First-principles data

1. ScIn₃O₆ in R3, uniaxial [112̄0] strain of +2%: MACE-MPA-0 (machine-learned potential) average volume per atom 13.0 Å³ per atom
2. InP₃O₉ in Cc, -0.8% (001) biaxial strain: PBE (remark: doubtful) hole effective mass (harmonic mean over directions) 3.071 m₀
3. PtPdNiSi₆ in Imm2: PET-OMat-S (machine-learned potential) average volume per atom 15.4 Å³ per atom
4. Hf₃Ta₃BC₅ in Cm, -0.8% (001) biaxial strain: PBEsol average volume per atom 11.6 Å³ per atom
5. HfZrO₄ in Pc, -1.5% (001) biaxial strain: PBEsol longest O bond length in the first coordination shell 2.231 Å, strain perpendicular to the (001) plane 1.042 %
6. HfTiO₄ in I4₁md, (001)-plane biaxial strain: +2.25%, cell clamped out of plane: PBE calculated bandgap energy 2.29 eV [experiment: HfTiO4 (orthorhombic, Pbcn): optical gap 3.42 eV (film, as deposited, indirect allowed transition, XPS Hf:Ti 0.48:0.52, optical absorption)]
7. Cd₃ZnSe₄ in P3m1: WC calculated minimum vertical band gap 0.520 eV
8. TiGeC₂ in P3m1: SevenNet-l3i5 (machine-learned potential) bulk elastic modulus 174 GPa
9. WVSe₂Te₂ in P6̄m2: r²SCAN net spin moment 0.18 μB per atom
10. tetradymite-type Sb₂SeTe₂ in R3̄m, uniaxial [112̄0] strain of -1.5%: PET-MAD-S 1.6+D3(BJ) (machine-learned potential) lowest optical phonon frequency at Γ (imaginary shown as negative) 43.96 cm⁻¹
11. ZnB₄Sn in Pmmm, under an applied pressure of 8 GPa: optB88-vdW average DOS within approximately ±0.2 eV of the Fermi level 0.218 states/eV per atom
12. SnSi₂ in I4̄m2: PBE lattice parameter along the a axis 4.135 Å, lattice constant c 17.67 Å, ρ 3.846 g/cm^3, average distance from each atom to its closest neighbor 2.511 Å
13. Sr3HfZr2O9 in P4/mmm, +1% uniaxial strain along [001]: PET-OMat-S (machine-learned potential) average volume per atom 14.5 Å³ per atom
14. CdHgC2S6 in R-3: PET-OMat-S (machine-learned potential) C11 62.31 GPa, C12 48.43 GPa, C13 30.01 GPa, C33 38.09 GPa, C44 -10.94 GPa
15. La₂Co₂AlAs in P4mm, +1% (001) biaxial strain: PBE average volume per atom 21.2 Å³ per atom
16. InAl₃P₄ in R3m: LDA calculated bandgap energy 1.12 eV
17. NaCl-type ZrP, under an applied pressure of 2.5 GPa: WC average DOS within approximately ±0.2 eV of the Fermi level 0.458 states/eV per atom, mean carrier speed at the Fermi energy 7.892 10⁵ m/s
18. TaSbSe₅ in I4mm: r²SCAN average DOS within approximately ±0.2 eV of the Fermi level 0.449 states/eV per atom
19. Ba₂SrHf₃O₉ in P3̄m1: PBEsol electron effective mass 0.44 m₀
20. Na₄TeO₅ in P1̄: PBE (remark: doubtful) hole effective mass (harmonic mean over directions) 7.833 m₀
21. Hg₆SSe₅ in P3m1: PBEsol E_f -0.19 eV/atom
22. C in Fd3̄m, [110], [001] shear strain component = +3.6%: PBEsol (remark: without LO-TO splitting) highest Γ-point phonon frequency 1356 cm⁻¹ [experiment: unstrained C (diamond, Fd-3m): highest zone-centre phonon 1332 cm⁻¹ (single crystal, Raman)]
23. ilmenite ZnSnO₃, +1% (0001) biaxial strain: rigid-ion Morse (force field) (remark: without LO-TO splitting) highest Γ-point phonon frequency 745 cm⁻¹
24. La₂CoAlO₆ in P4/mmm, under an applied pressure of 4 GPa: PET-OMat-S (machine-learned potential) average volume per atom 10.8 Å³ per atom